Calculated properties

triclinic C<sub>15</sub>H<sub>12</sub>CdN<sub>4</sub>O<sub>4</sub> (P-1, no. 2) by r²SCAN+rVV10 → minimum C–H interatomic distance 1.08 Å, minimum C–O interatomic distance 1.26 Å, minimum C–N interatomic distance 1.32 Å, C–C nearest-neighbor distance 1.36 Å, minimum Cd–O interatomic distance 2.25 Å
Ca2N2F (C2/c) by DFT (r2SCAN) → optical reflectivity R at 450 nm 8 %, optical reflectivity R at 550 nm 15 %, optical reflectivity R at 633 nm 36 %, optical reflectivity R at 650 nm 36 %
tetragonal La<sub>2</sub>Pd<sub>4</sub>AgSi<sub>3</sub> (P-4m2, no. 115) by DFT (r2SCAN) → absorption cross section per unit volume of a small sphere in water from 400 to 700 nm 24 μm²/μm³, absorption cross section per unit volume of a small sphere in water from 700 to 1350 nm 7.4 μm²/μm³
Ca5AgZn4 (P4/mmm) by DFT (r2SCAN) → width of the hyperbolic frequency range 0.00 eV, mean imaginary part of the interband dielectric function from 800 to 2500 nm 13
monoclinic Ag<sub>2</sub>IF·H<sub>2</sub>O (P2<sub>1</sub>, no. 4) by r²SCAN+rVV10 → electron occupation of the 5p subshell per iodine atom 5.3, occupied I 5p band center relative to the valence band maximum -2.56 eV, electron occupation of the 2p subshell per fluorine atom 5.7, occupied F 2p band center relative to the valence band maximum -3.68 eV
tetragonal Cs<sub>3</sub>Ca<sub>2</sub>H<sub>7</sub> (I4/mmm, no. 139) by DFT (r2SCAN) → electron occupation of the 5p subshell per cesium atom 6.0, occupied Cs 5p band center relative to the valence band maximum -7.66 eV, electron occupation of the 1s subshell per hydrogen atom 1.6, occupied H 1s band center relative to the valence band maximum -0.77 eV
Y3Ga3Si (Imm2) by DFT (r2SCAN) → partial DOS of Y 4d states at E<sub>F</sub> per eV and Y atom 0.73, partial DOS of Ga 4s states at E<sub>F</sub> per eV and Ga atom 0.013, partial DOS of Ga 4p states at E<sub>F</sub> per eV and Ga atom 0.18, partial DOS of Si 3p states at E<sub>F</sub> per eV and Si atom 0.14
trigonal TlBaPuCl<sub>6</sub> (P-31c, no. 163) by r²SCAN+rVV10 → minimum Pu–Cl interatomic distance 2.72 Å, minimum Ba–Cl interatomic distance 3.07 Å, minimum Tl–Cl interatomic distance 3.17 Å
rhombohedral ordered Mg<sub>0.75</sub>Zn<sub>0.25</sub>Cu<sub>2</sub> (R3m, no. 160) by DFT (r2SCAN) → Im ε<sub>inter</sub> at ħω = 3 eV 6.9, Im ε<sub>inter</sub> at ħω = 5 eV 4.7
CrPd6Au2 (P42/mnm) by DFT (r2SCAN) → average Bader volume of Cr 10.6 Å^3, average Bader volume of Pd 15.5 Å^3, average Bader volume of Au 17.6 Å^3
orthorhombic BeGeAsP (I2<sub>1</sub>2<sub>1</sub>2<sub>1</sub>, no. 24) by DFT (r2SCAN) → cell volume per atom 18.6 Å³ per atom
Cr23C6-type Sc<sub>2</sub>Ni<sub>21</sub>B<sub>6</sub> by DFT (r2SCAN) → unscreened intraband plasma energy 2.90 eV, ħω of the lowest plasmon 9.71 eV, −Re(ε)/Im(ε) at a wavelength of 633 nm 0.16, solar energy absorption of an opaque layer 39 %, visible light transmission (VLT) through a 10 nm film 26 %, mean imaginary part of the interband dielectric function from 800 to 2500 nm 54
In2GeS (I-42d) by r²SCAN + spin-orbit coupling → VB split-off energy 0.13 eV, spin splitting ΔE<sub>VB</sub> 43 meV, valence-band linear Rashba/Dresselhaus spin-splitting coefficient 0.30 eV Å, SOC-induced conduction-band spin splitting 0.00 meV, CB spin-splitting coefficient α 0.28 eV Å
tetragonal Sc<sub>5</sub>CoIn<sub>4</sub> (P4/mmm, no. 123) by DFT (r2SCAN) → saturation magnetic polarisation J<sub>s</sub> 0.009 T, electron spin polarisation at ε<sub>F</sub> 28 %
monoclinic Ca<sub>3</sub>Ag<sub>4</sub>In<sub>7</sub> (C2/m, no. 12) by DFT (r2SCAN) → electron occupation of the 4d subshell per silver atom 9.8, band center ε_4d − E<sub>F</sub> of occupied Ag states -5.34 eV, electron occupation of the 5s subshell per indium atom 1.3, band center ε_5s − E<sub>F</sub> of occupied In states -5.60 eV, electron occupation of the 5p subshell per indium atom 2.5, band center ε_5p − E<sub>F</sub> of occupied In states -2.76 eV
rhombohedral AuScSe<sub>2</sub> (R-3m, no. 166) by r²SCAN+rVV10 → distance to the convex hull 106 meV/atom, crystal binding energy relative to isolated atoms 4.51 eV/atom, ρ 6.49 g cm⁻³, ΔH<sub>f</sub> (incl. SOC) -1.134 eV/atom
tetragonal Zr<sub>12</sub>Zn<sub>3</sub>In (P4/mmm, no. 123) by DFT (r2SCAN) → CIELAB lightness 81, CIE 1976 a* coordinate 1, CIE b* 6, C* 6
Y3CrAl3Si2 (P-62m) by DFT (r2SCAN) → DOS at E<sub>F</sub> 0.27 per eV per atom
monoclinic C<sub>6</sub>H<sub>4</sub>CuN<sub>6</sub>O<sub>4</sub> (C2/m, no. 12) by r²SCAN+rVV10 → elastic modulus c<sub>11</sub> 26.1 GPa, elastic modulus c<sub>12</sub> 18.1 GPa, elastic modulus c<sub>13</sub> 9.9 GPa, elastic modulus c<sub>22</sub> 57.5 GPa, elastic modulus c<sub>23</sub> 21.2 GPa, elastic modulus c<sub>33</sub> 45.1 GPa
monoclinic Ag<sub>2</sub>MgPdF<sub>6</sub> (C2/m, no. 12) by r²SCAN + spin-orbit coupling → spin splitting ΔE<sub>VB</sub> 0.00 meV, valence-band linear Rashba/Dresselhaus spin-splitting coefficient 0.00 eV Å, SOC-induced conduction-band spin splitting 0.00 meV, CB spin-splitting coefficient α 0.00 eV Å
cubic Gd<sub>3</sub>Sb<sub>5</sub>O<sub>12</sub> (I-43m, no. 217) by DFT (r2SCAN) → minimum Sb–O interatomic distance 1.96 Å, minimum Gd–O interatomic distance 2.28 Å
Mg2Ga2Se5 (P-3m1) by r²SCAN+rVV10 → ab-plane hole mass 1.2 m_e
cubic Zr<sub>4</sub>Ru<sub>7</sub>Si<sub>6</sub> (Im-3m, no. 229) by DFT (r2SCAN) → average Bader volume of Zr 12.6 Å^3, average Bader volume of Ru 17.2 Å^3, average Bader volume of Si 14.6 Å^3
Ba2Au4In3Ge (P-4m2) by DFT (r2SCAN) → formation energy -0.59 eV/atom
trigonal silver fulminate (AgCNO) by DFT (r2SCAN) → O quadrupolar coupling magnitude 14.2 MHz, O NQR frequency ν<sub>NQR</sub> (highest line) 4.24 MHz, V<sub>zz</sub> at the N nucleus 2.49 ×10²¹ V/m², electric field gradient asymmetry η at the nitrogen nucleus 0.78, N quadrupolar coupling magnitude 1.23 MHz, N NQR frequency ν<sub>NQR</sub> (highest line) 1.16 MHz
intermetallic MgCuAu6 (P4/mmm) by DFT (r2SCAN) → reflection dip wavelength λ<sub>dip</sub> 510 nm, reflectance R(λ<sub>dip</sub>) 42 %
triclinic C<sub>26</sub>H<sub>24</sub>CuF<sub>2</sub>N<sub>4</sub>O<sub>8</sub> (P-1, no. 2) by r²SCAN+rVV10 shifted to the HSE06 gap → photon energy at which the direct absorption coefficient reaches 1 μm⁻¹ 4.26 eV, computed absorption onset relative to the band gap 0.38 eV, photon energy at which the direct absorption coefficient reaches 10 μm⁻¹ 5.37 eV, α<sub>dir</sub>(589 nm) 0.00 per μm, ideal solar conversion efficiency of a 0.5 micron thick PV cell without phonon-assisted absorption 0.0 %
KCu2H3P2O8F2 (C2/m) by r²SCAN+U → distance to the convex hull 2 meV/atom, ρ 3.32 g cm⁻³
orthorhombic Ca<sub>2</sub>NiCu (Amm2, no. 38) by DFT (r2SCAN) → width of the hyperbolic frequency range 0.00 eV, mean imaginary part of the interband dielectric function from 800 to 2500 nm 28
triclinic C<sub>15</sub>H<sub>16</sub>F<sub>3</sub>NO<sub>4</sub> (P-1, no. 2) by r²SCAN + spin-orbit coupling → spin splitting ΔE<sub>VB</sub> 0.00 meV, valence-band linear Rashba/Dresselhaus spin-splitting coefficient 0.00 eV Å, SOC-induced conduction-band spin splitting 0.00 meV, CB spin-splitting coefficient α 0.00 eV Å
rhombohedral LiTl(CO<sub>3</sub>)<sub>2</sub> (R-3, no. 148) by r²SCAN shifted to the HSE06 gap → refractive index n (λ → ∞) 1.88, high-frequency dielectric constant ε<sub>∞</sub> 3.53, 589 nm refractive index 1.93, double refraction at long wavelengths 0.267, Δn(589 nm) 0.295, Abbe number 23
monoclinic Ag<sub>8</sub>Zn<sub>2</sub>Ga (C2/m, no. 12) by DFT (r2SCAN) → optical reflectivity R at 450 nm 69 %, optical reflectivity R at 550 nm 77 %, optical reflectivity R at 633 nm 85 %, optical reflectivity R at 650 nm 86 %